DFT results

formula & symmetry & case & theory & remark & result \\
\hline
Hf3Mn2Pd & P4/mmm & +2% biaxial strain in the (110) plane & SevenNet-0 (machine-learned potential) & - & energy relative to the unstrained cell 6.339 meV/atom; mean in-plane stress, positive in tension 2.972 GPa \\
Zn₂Si₂PSb₂As & C2 & (001)-plane biaxial strain: +1.5% & DFT (PBEsol) & - & energy relative to the unstrained cell 3.890 meV/atom; mean in-plane stress, positive in tension 1.786 GPa \\
Ga₄Al₃P₃Sb₄ & R3m & (0001)-plane biaxial strain: +1.6% & DFT (PBEsol) & - & energy relative to the unstrained cell 4.986 meV/atom; mean in-plane stress, positive in tension 2.012 GPa \\
Hf₅TaAg₂ & P4̄m2 & -1.2% axial strain in the [001] direction & PET-MAD-S 1.6 (machine-learned potential) & - & energy relative to the unstrained cell 1.840 meV/atom; uniaxial stress, positive in tension -2.493 GPa \\
Mg₂HgZnS₄ & Cm & (010)-plane biaxial strain: -1.5% & PET-OMat-S (machine-learned potential) & - & energy relative to the unstrained cell 3.170 meV/atom; mean in-plane stress, positive in tension -1.431 GPa \\
Ta₂Co₂Al & P4/mbm & (001)-plane biaxial strain: +3% & DFT-LDA & doubtful & energy relative to the unstrained cell 20.62 meV/atom \\
Zr2TiCo3Cu6 & Fmmm & -0.8% biaxial strain in the (001) plane & EAM (force field) & doubtful: it relaxed to a cell whose proportions differ from the given one's by over 8% & energy relative to the unstrained cell 1.198 meV/atom; mean in-plane stress, positive in tension -1.805 GPa \\
Hf₃PtSe₈ & P3̄m1 & -4.5% biaxial (0001) strain at constant perpendicular cell length & r2SCAN+D3(BJ) & - & energy relative to the unstrained cell 56.25 meV/atom; mean in-plane stress, positive in tension -8.865 GPa \\
ZnCdHg₄S₂Se₄ & Cm & (100)-plane biaxial strain: +1.5% & vdW-DF2 & - & energy relative to the unstrained cell 2.166 meV/atom; mean in-plane stress, positive in tension 0.784 GPa \\
Fe₂Mn & C2/m & +1.5% axial strain in the [010] direction & MEAM (force field) & doubtful & energy relative to the unstrained cell 0.578 meV/atom; uniaxial stress, positive in tension 1.054 GPa \\
Nb2Ru3Sn2 & R3m & +0.75% shear strain between [1-100] and [11-20] & r2SCAN meta-GGA & - & energy relative to the unstrained cell 0.273 meV/atom; shear stress 0.691 GPa \\
LiCdInSe₃ & Cm & +3% biaxial (010) strain at constant perpendicular cell length & r2SCAN meta-GGA & - & energy relative to the unstrained cell 12.09 meV/atom; mean in-plane stress, positive in tension 2.220 GPa \\
orthorhombic perovskite strontium zirconium trioxide & Pnma & -1.2% axial strain in the [100] direction & rigid-ion Morse (force field) & - & energy relative to the unstrained cell 1.251 meV/atom; uniaxial stress, positive in tension -2.370 GPa \\
niobium(IV) oxide (NbO₂) & I4₁/amd & (001)-plane biaxial strain: -1.5% & MACE-MPA-0 (machine-learned potential) & - & energy relative to the unstrained cell 9.163 meV/atom; mean in-plane stress, positive in tension -7.903 GPa \\
baddeleyite (zirconium(IV) oxide) & - & uniaxial [001] strain of -4.5%, laterally clamped & MACE-MPA-0+D3(BJ) (machine-learned potential) & - & energy relative to the unstrained cell 14.77 meV/atom; uniaxial stress, positive in tension -8.571 GPa \\
silicon(IV) oxide (SiO₂) & P6₃22 & -1.6% axial strain in the [112̄0] direction & HSE06 hybrid DFT & doubtful: the cell's symmetry or starting geometry may have kept it from a lower structure & energy relative to the unstrained cell 1.293 meV/atom \\
Y₄CoNi₃Sn₂ & Cm & (010)-plane biaxial strain: -1% & PET-MAD-S 1.6 (machine-learned potential) & - & energy relative to the unstrained cell 1.414 meV/atom; mean in-plane stress, positive in tension -1.090 GPa \\
AgIn₂F₇ & R3̄m & uniaxial [0001] strain of -2.25%, laterally clamped & PET-OMAD-S (machine-learned potential) & - & energy relative to the unstrained cell 3.131 meV/atom; uniaxial stress, positive in tension -3.434 GPa \\
Ir₂InB & Cmcm & uniaxial [010] strain of +1%, laterally clamped & r2SCAN meta-GGA & - & energy relative to the unstrained cell 1.472 meV/atom; uniaxial stress, positive in tension 3.475 GPa \\
Ag₅Te₂Se & C2/c & (001)-plane biaxial strain: +1.2% & DFT (PBEsol) & - & energy relative to the unstrained cell 1.438 meV/atom; mean in-plane stress, positive in tension 0.799 GPa \\
scheelite scandium orthovanadate & - & -1.6% axial strain in the [110] direction & PET-OMat-S (machine-learned potential) & - & energy relative to the unstrained cell 0.332 meV/atom; uniaxial stress, positive in tension -0.623 GPa \\
GeSi2 & P-3m1 & -1.2% biaxial strain in the (0001) plane & GFN1-xTB (tight binding) & - & energy relative to the unstrained cell 3.678 meV/atom; mean in-plane stress, positive in tension -2.167 GPa \\
zirconium triselenide (ZrSe₃) & P2₁/m & sheared by +1.5% between the [010] and [100] axes & GFN1-xTB (tight binding) & doubtful: it relaxed to a cell whose proportions differ from the given one's by over 8% & energy relative to the unstrained cell 0.414 meV/atom; shear stress 0.374 GPa \\
SiSn & P4₁22 & sheared by +1.8% between the [100] and [001] axes & SG4 & - & energy relative to the unstrained cell 0.959 meV/atom; shear stress 0.632 GPa \\